Computed values

GaMoOBr$_{4}$ (C2) by rVV10 -> maximum local spin moment 0.463 μ_B
AlCuF$_{6}$ (R$\bar{3}$) by HSE06 hybrid DFT -> maximum local spin moment 1.368 μ_B
MoCs$_{2}$OBr$_{5}$ (I4mm), with the lattice vectors of Cs$_{2}$MoOCl$_{5}$ by DFT (PBEsol) -> maximum local spin moment 0.430 μ_B
ordered MnS$_{0.75}$Te$_{0.25}$ (Cm), with the lattice vectors of Cd$_{4}$S$_{3}$Te by HSE06 hybrid DFT -> maximum local spin moment 4.691 μ_B
Na2TiCrS4 (P2/m), on the lattice of Na2TiCrSe4 by r2SCAN meta-GGA -> maximum local spin moment 3.157 μ_B
TiCrNaS$_{4}$ (Cm), at 10 gigapascals by TPSSh -> maximum local spin moment 2.831 μ_B
SnMnAgCuSe$_{4}$ (I$\bar{4}$), with the lattice vectors of CuAgHgSnSe$_{4}$ by HSE06 hybrid DFT -> maximum local spin moment 4.576 μ_B
NiInF$_{6}$ (R$\bar{3}$), uniaxial [0001] strain of +1.5% by r2SCAN meta-GGA -> maximum local spin moment 2.247 μ_B, strain-induced change in total energy 0.565 meV/atom, σ (uniaxial, tension positive) 0.972 GPa